DFT results

| formula | system | theory | remark | result |
|---|---|---|---|---|
| the aqueous cleavage of the Si-O bond of Si(OH)2-O in the ring Si(OH)2O(SiH2O)3 (a cluster model of SiO2) by OH⁻ with N(CH3)4⁺ | 3 further explicit waters, etchant at 1 mol/L, its parts already together, associative path | ωB97M-V/SMD//B3LYP-D4 | this method missed its lab check | G<sub>rel</sub> of the reactant complex (RC) at 25 °C, with the infinitely separated reactants set to zero -20.2 kJ/mol; Gibbs free energy of the first transition state (Si-O bond formation and H transfer) relative to the separated reactants at 25 °C 32.6 kJ/mol; Gibbs free energy of the intermediate (adduct) relative to the separated reactants at 25 °C -5.8 kJ/mol; Gibbs free energy of TS2 (Si–O bond cleavage) relative to the separated reactants at 25 °C 19.3 kJ/mol; G(product complex) − G(separated reactants) at 25 °C -23.9 kJ/mol |
| aqueous cleavage of the Ge-Ge bond of Ge(GeH3)(OH)2-GeH3 (a cluster model of germanium) by HF with HCl | 3 further explicit waters, etchant at 1 mol/L, its parts already together, associative path | LC-ωPBE-D3(BJ)/SMD//B3LYP-D4 | this method missed its lab check | G<sub>rel</sub> of the reactant complex (RC) at 25 °C, with the infinitely separated reactants set to zero 1.9 kJ/mol |